DFT results

Ag4Sn(101) slab (space group I4/m, tetragonal), t_film = 7.1 Å by PBEsol → work function 4.41 eV
Cs2RbCr3Se6 (space group Cm, monoclinic) by HSE06 → density 5.240 g/cm³, mean distance to the nearest neighbour 2.803 Å, lattice constant a 6.712 Å, lattice constant b 11.62 Å, lattice constant c 8.278 Å, β of the conventional cell 105.7 °
Sc5IrPt4(101) slab (space group P4/mmm, tetragonal), t_film = 12.8 Å by HSE06 (remark: doubtful: it includes the strain energy of another functional's geometry) → surface energy 1.92 J/m²
Sc3Pt2Au (space group P4/mmm), neutral Sc-on-Pt antisite, 24-atom cell by HSE06 (remark: doubtful: the average over energy may be far from the value at the Fermi level itself, and can even change the other way) → density of states within about 0.4 eV of the Fermi level 0.465 states/eV per atom
BeZn6S4Te3 (space group Cm, monoclinic), point defect V(Zn)^{0} (site 2 of 6), 28-site supercell by r2SCAN → mean outward shift of the defect site's first shell of neighbours -0.126 Å, largest shift of a host atom 0.242 Å
InGaAl3Sb5 (space group P1), Zn substituting for Al (site 3 of 3), 1 in 9 by MACE-MPA-0 (machine-learned potential) → substitution energy 0.17 eV
Pd5SnP (space group P4/mmm, tetragonal) by OFR2 → density of states within about 0.4 eV of the Fermi level 0.414 states/eV per atom
UCdO4 (space group R-3m, rhombohedral), point defect Tl(Cd), substitution level 1/4 by PBEsol+U+D4 → net spin moment of the cell 1 μB, largest spin moment on one atom 0.173 μB
CsMgTlCl6 (space group P312, trigonal) by r2SCAN+SOC → mean electron effective mass 1.16 electron masses
VHf3NbC5(010) slab (space group Imm2, orthorhombic), t_film = 4.5 Å by rev-vdW-DF2 (remark: doubtful: it includes the strain energy of another functional's geometry) → surface energy 2.15 J/m²
2Ha-TaSe2, point defect Ge(Ta), substitution level 1/8 by rVV10 → substitution energy 3.01 eV
RbTlAu2I4 (space group I222), (010) surface, 8.5 Å film by r2SCAN → surface energy 0.09 J/m²
Y3Zn2Al3 (space group Cmcm), neutral Al-on-Y antisite (next to 5 Al, 6 Y and 4 Zn), 48-atom cell, from the pure elements by r2SCAN → formation energy 1.31 eV
WReSn (space group I4/mmm, tetragonal) by r2SCAN → volume 18.2 Å³ per atom
Zn2SnAs3(010) slab (space group Cc, monoclinic), t_film = 6.1 Å by PBEsol → calculated band gap 0.00 eV
LiGaSi2O6 clinopyroxene(001) slab (space group C2/c, monoclinic), t_film = 7.4 Å by HSE06 → calculated smallest direct gap 3.908 eV